First-principles data

| crystal | symmetry | system | functional | remark | reorganization energy in charge state 0, from the optimized geometry of charge state -1 [eV] | reorganization energy in charge state -1, from the optimized geometry of charge state 0 [eV] |
|---|---|---|---|---|---|---|
| HfO2 (hafnium oxide) | Pca21 | hafnium vacancy, total spin moment of 0 μB in the 0 charge state and 1 μB in the -1 charge state | DD-r2SCAN | the same atoms are lower as another defect; a lower electronic state was found; such values missed their lab check | 2.52 | 4.39 |